one-shot HSE06 on r2SCAN+rVV10 orbitals and geometries run on unsupported 8-cation-layer HfO2 (112) slab cleaved from the tetragonal P42/nmc phase, indexed on a 3.6 × 3.6 × 5.2 Å cell, with 1 × (O replaced by NH) on each face per 36 Å² cell (remark: not checked against measurements; the bare film is only metastable; it may have no barrier to the lower form; sensitive to the arrangement of H; only metastable) finished: ionization energy shift with respect to the bare film (referenced to the bulk band edge, average of both faces) = 0.26 eV
r2SCAN+rVV10 run on vacuum-separated ZrO2 (100) slab containing 6 cation planes and constructed from the antipolar orthorhombic structure (space group Pbca), indexed on a 10.1 × 5.3 × 5.1 Å cell, with 4 H2O taken up on each face per 27 Å² cell (remark: not checked against measurements; the bare film is only metastable; some molecules are loosely bound and turn easily; sensitive to the arrangement of H) finished: ionization energy shift with respect to the bare film (referenced to the bulk band edge, average of both faces) = 0.17 eV